Simulation summary

[DFT-PBEsol] TlNaCu2Se2 [P-3m1, trigonal]: second-order elastic constant C44 = 15.75 GPa, Poisson's ratio (Voigt–Reuss–Hill average) = 0.304, isotropic aggregate VP = 3.306 km/s, transverse elastic wave velocity in the polycrystal = 1.755 km/s, θD from the mean sound velocity = 210.8 K
[PET-OMat-S+D3(BJ) (machine-learned potential)] Cs4Na2AsP [P-6m2]: second-order elastic constant C44 = 10.03 GPa, Poisson's ratio (Voigt–Reuss–Hill average) = 0.230, isotropic aggregate VP = 2.430 km/s, transverse elastic wave velocity in the polycrystal = 1.439 km/s, θD from the mean sound velocity = 139.8 K
[DFT (r2SCAN)] MgYPdAu [F-43m, cubic]: second-order elastic constant C44 = 13.41 GPa, Poisson's ratio (Voigt–Reuss–Hill average) = 0.416, isotropic aggregate VP = 3.650 km/s, transverse elastic wave velocity in the polycrystal = 1.385 km/s, θD from the mean sound velocity = 173.2 K
[MACE-MPA-0 (machine-learned potential)] Ag2Ru5 [I4/mmm, tetragonal]: second-order elastic constant C44 = 79.48 GPa, Poisson's ratio (Voigt–Reuss–Hill average) = 0.276, isotropic aggregate VP = 5.178 km/s, transverse elastic wave velocity in the polycrystal = 2.880 km/s, θD from the mean sound velocity = 386.6 K
[MACE-MPA-0 (machine-learned potential)] PbGaAlO4 [P4/nbm, tetragonal]: second-order elastic constant C44 = 16.74 GPa, Poisson's ratio (Voigt–Reuss–Hill average) = 0.309, isotropic aggregate VP = 4.206 km/s, transverse elastic wave velocity in the polycrystal = 2.210 km/s, θD from the mean sound velocity = 296.5 K
[MACE-MPA-0 (machine-learned potential)] GaAlWO6 [P-31c, trigonal]: second-order elastic constant C44 = 77.45 GPa, Poisson's ratio (Voigt–Reuss–Hill average) = 0.295, isotropic aggregate VP = 6.699 km/s, transverse elastic wave velocity in the polycrystal = 3.614 km/s, θD from the mean sound velocity = 550.3 K
[PET-OMat-S (machine-learned potential)] Ru4NiAl5 [P4/mmm, tetragonal]: second-order elastic constant C44 = 113.8 GPa, Poisson's ratio (Voigt–Reuss–Hill average) = 0.278, isotropic aggregate VP = 6.474 km/s, transverse elastic wave velocity in the polycrystal = 3.591 km/s, θD from the mean sound velocity = 502.7 K
[Stillinger-Weber (force field)] ordered Cd0.25Zn0.75S0.75Te0.25 [P3m1, trigonal]: second-order elastic constant C44 = 29.28 GPa, Poisson's ratio (Voigt–Reuss–Hill average) = 0.320, isotropic aggregate VP = 5.483 km/s, transverse elastic wave velocity in the polycrystal = 2.820 km/s, θD from the mean sound velocity = 329.3 K
[PET-OMat-S+D3(BJ) (machine-learned potential)] AlNbO4 [I-4m2, tetragonal]: second-order elastic constant C44 = 43.30 GPa, Poisson's ratio (Voigt–Reuss–Hill average) = 0.341, isotropic aggregate VP = 7.665 km/s, transverse elastic wave velocity in the polycrystal = 3.763 km/s, θD from the mean sound velocity = 554.1 K
[MACE-MPA-0 (machine-learned potential)] BaLaZr2O5 [P4/mmm, tetragonal]: second-order elastic constant C44 = 40.47 GPa, Poisson's ratio (Voigt–Reuss–Hill average) = 0.315, isotropic aggregate VP = 5.668 km/s, transverse elastic wave velocity in the polycrystal = 2.946 km/s, θD from the mean sound velocity = 391.4 K
[hybrid DFT (HSE06)] Mo2Ti3Mn [R-3m, rhombohedral]: second-order elastic constant C44 = 85.64 GPa, Poisson's ratio (Voigt–Reuss–Hill average) = 0.284, isotropic aggregate VP = 6.422 km/s, transverse elastic wave velocity in the polycrystal = 3.528 km/s, θD from the mean sound velocity = 473.7 K
[DFT-PBEsol] In3Ga4Sb7 [R3m, rhombohedral]: second-order elastic constant C44 = 22.39 GPa, Poisson's ratio (Voigt–Reuss–Hill average) = 0.279, empirically estimated Vickers hardness = 3.659 GPa, isotropic aggregate VP = 3.748 km/s, transverse elastic wave velocity in the polycrystal = 2.076 km/s, θD from the mean sound velocity = 218.9 K
[SevenNet-l3i5 (machine-learned potential)] LiAlSnPbO6 [R3, rhombohedral]: second-order elastic constant C44 = 57.08 GPa, largest normal-mode wavenumber at the simulation cell's Brillouin-zone center = 619.9 cm^-1, energy of mixing ΔE_mix (reference states: LiAlPb2O6 and LiAlSn2O6, both in space group R3) = -2.459 meV atom⁻¹, Poisson's ratio (Voigt–Reuss–Hill average) = 0.250, isotropic aggregate VP = 5.433 km/s, transverse elastic wave velocity in the polycrystal = 3.136 km/s
[DFT-PBEsol] ordered In0.25Ga0.5Al0.25Sb [R3m, rhombohedral]: second-order elastic constant C44 = 23.92 GPa, Poisson's ratio (Voigt–Reuss–Hill average) = 0.272, empirically estimated Vickers hardness = 3.983 GPa, isotropic aggregate VP = 3.997 km/s, transverse elastic wave velocity in the polycrystal = 2.235 km/s, θD from the mean sound velocity = 237.9 K
[MACE-MPA-0 (machine-learned potential)] BaCuSn [P6_3/mmc, hexagonal]: second-order elastic constant C44 = 19.00 GPa, Poisson's ratio (Voigt–Reuss–Hill average) = 0.320, isotropic aggregate VP = 3.041 km/s, transverse elastic wave velocity in the polycrystal = 1.566 km/s, θD from the mean sound velocity = 167.2 K
[PET-OMat-S (machine-learned potential)] MgLaNi2Ga2 [P-3m1, trigonal]: second-order elastic constant C44 = 35.99 GPa, Poisson's ratio (Voigt–Reuss–Hill average) = 0.304, isotropic aggregate VP = 4.502 km/s, transverse elastic wave velocity in the polycrystal = 2.388 km/s, θD from the mean sound velocity = 301.6 K
[PET-OMAD-S (machine-learned potential)] ZrTi2TaN4 [R3m, rhombohedral]: second-order elastic constant C44 = 186.5 GPa, Poisson's ratio (Voigt–Reuss–Hill average) = 0.278, isotropic aggregate VP = 7.208 km/s, transverse elastic wave velocity in the polycrystal = 3.996 km/s, θD from the mean sound velocity = 611.1 K
[DFT (r2SCAN)] VMo [Pm-3m]: second-order elastic constant C44 = 39.67 GPa, Poisson's ratio (Voigt–Reuss–Hill average) = 0.380, isotropic aggregate VP = 6.149 km/s, transverse elastic wave velocity in the polycrystal = 2.708 km/s, θD from the mean sound velocity = 374.8 K
[MACE-MPA-0 (machine-learned potential)] Ba2PtCuN [P4/mmm, tetragonal]: second-order elastic constant C44 = 12.14 GPa, Poisson's ratio (Voigt–Reuss–Hill average) = 0.301, isotropic aggregate VP = 3.225 km/s, transverse elastic wave velocity in the polycrystal = 1.722 km/s, θD from the mean sound velocity = 193.2 K
[MACE-MPA-0 (machine-learned potential)] LiCuHgSnS4 [I-4]: second-order elastic constant C44 = 26.50 GPa, Poisson's ratio (Voigt–Reuss–Hill average) = 0.316, isotropic aggregate VP = 3.787 km/s, transverse elastic wave velocity in the polycrystal = 1.962 km/s, θD from the mean sound velocity = 230.9 K
[EAM (force field)] TiCuAl2 [P4/mmm] (remark: doubtful: it relaxed to a cell whose proportions differ from the given one's by over 8%): second-order elastic constant C44 = 47.16 GPa, Poisson's ratio (Voigt–Reuss–Hill average) = 0.303, isotropic aggregate VP = 5.382 km/s, transverse elastic wave velocity in the polycrystal = 2.862 km/s, θD from the mean sound velocity = 379.4 K
[SevenNet-l3i5 (machine-learned potential)] BiScO2S [P4mm]: second-order elastic constant C44 = 6.57 GPa, Poisson's ratio (Voigt–Reuss–Hill average) = 0.393
[DFT-PBEsol] CdInAsTe [R3m, rhombohedral]: second-order elastic constant C44 = 16.13 GPa, Poisson's ratio (Voigt–Reuss–Hill average) = 0.324, isotropic aggregate VP = 3.551 km/s, transverse elastic wave velocity in the polycrystal = 1.813 km/s, θD from the mean sound velocity = 192.3 K
[PET-OMAD-S (machine-learned potential)] MoPt5 [P-62m, hexagonal]: second-order elastic constant C44 = 59.35 GPa, Poisson's ratio (Voigt–Reuss–Hill average) = 0.370, isotropic aggregate VP = 4.372 km/s, transverse elastic wave velocity in the polycrystal = 1.987 km/s, θD from the mean sound velocity = 270.9 K